First-principles data

crystal  symmetry  system  theory  E_vac − E_VBM [eV]
PdMg₂O₄  #65  (201) surface plane  r2SCAN+rVV10  5.78